Computed values

Formula	Symmetry	Case	Method	Remark	Result
Ba<sub>2</sub>V<sub>2</sub>O<sub>7</sub>	P-1, no. 2	holes	HSE06 + SOC	-	Seebeck coefficient at 900 K (doping 1e+18 per cm³) 792 μV/K; Seebeck coefficient at 900 K (doping 1e+19 per cm³) 593 μV/K; Seebeck coefficient at 900 K (doping 1e+20 per cm³) 395 μV/K; Seebeck coefficient at 900 K (doping 1e+21 per cm³) 195 μV/K
KScTeSe	R3m, no. 160	-	r2SCAN+rVV10	-	mean phonon frequency (K) 124 cm-1; mean phonon frequency (Sc) 183 cm-1; mean phonon frequency (Te) 103 cm-1; mean phonon frequency (Se) 128 cm-1
MnAl<sub>2</sub>Te<sub>4</sub>	I-42m, no. 121	-	r2SCAN+rVV10	-	specific heat at 300 K 0.265 J/(g K)
BiAlTeO<sub>6</sub>	P-31c, no. 163	-	r2SCAN meta-GGA	-	mean on site force constant (Bi) 145 N/m; mean on site force constant (Al) 307 N/m; mean on site force constant (Te) 766 N/m; mean on site force constant (O) 235 N/m
HgCd2S3	Cmc21	-	r2SCAN+rVV10	-	mean on site force constant (Hg) 70 N/m; mean on site force constant (Cd) 97 N/m; mean on site force constant (S) 124 N/m
W<sub>3</sub>MoTe<sub>6</sub>Se<sub>2</sub>	P-6m2, no. 187	T = 300 K	r2SCAN+rVV10	-	median speed (heat carriers along the worst direction) 1.2 km/s; median lifetime (heat carriers along the worst direction) 160 ps
MnGa<sub>2</sub>MoO<sub>6</sub>	C2/c, no. 15	-	r2SCAN+U and HSE06	-	electronic permittivity 4.22; ionic permittivity 7.92; refractive index 2.05; birefringence 0.169; reflectance below the gap 0.119; electronic polarisability 14.5 Å³ per formula unit
KInP<sub>2</sub>S<sub>7</sub>	C2, no. 5	electrons	HSE06 + SOC	-	Seebeck coefficient at 900 K (doping 1e+18 per cm³) -724 μV/K; Seebeck coefficient at 900 K (doping 1e+19 per cm³) -525 μV/K; Seebeck coefficient at 900 K (doping 1e+20 per cm³) -326 μV/K; Seebeck coefficient at 900 K (doping 1e+21 per cm³) -125 μV/K
ZnSnAsP	I2<sub>1</sub>2<sub>1</sub>2<sub>1</sub>, no. 24	T = 600 K	r2SCAN meta-GGA	-	frequency below which heat is carried (50%) 35 cm-1; frequency below which heat is carried (90%) 84 cm-1
Ca<sub>2</sub>ZnAs<sub>2</sub>	Cmc2<sub>1</sub>, no. 36	-	r2SCAN meta-GGA	signs depend on the cell's orientation	piezoelectric stress coefficient (e15) -0.05 C/m²; piezoelectric stress coefficient (e24) -0.34 C/m²; piezoelectric stress coefficient (e31) -0.02 C/m²; piezoelectric stress coefficient (e32) -0.60 C/m²; piezoelectric stress coefficient (e33) 0.86 C/m²
Ca4Se3S	P4/mmm	holes	r2SCAN + SOC	-	Seebeck coefficient at 600 K (doping 1e+18 per cm³) 580 μV/K; Seebeck coefficient at 600 K (doping 1e+19 per cm³) 383 μV/K; Seebeck coefficient at 600 K (doping 1e+20 per cm³) 196 μV/K; Seebeck coefficient at 600 K (doping 1e+21 per cm³) 64 μV/K
Mg<sub>6</sub>FeO<sub>8</sub>	Fm-3m, no. 225	-	r2SCAN+U	-	rms displacement along one axis at 298 K (Mg) 0.066 Å; rms displacement along one axis at 298 K (Fe) 0.049 Å; rms displacement along one axis at 298 K (O) 0.064 Å